TiTaN3 (space group Cmcm)
functional: r²SCAN
density: 9.09 g/cm³
cohesive energy: 6.77 eV/atom
states at Fermi level: 0.08 per eV per atom

TlInI2 (space group Amm2)
functional: optB86b-vdW
density: 6.32 g/cm³
energy above competing phases: 1 meV/atom

Li2HgHfF8 (space group I-4)
functional: r²SCAN
density: 6.49 g/cm³
energy above competing phases: -5 meV/atom
cohesive energy: 4.61 eV/atom

FeGaCrO6 (space group I212121)
functional: GGA-PBE
density: 1.68 g/cm³
cohesive energy: 4.85 eV/atom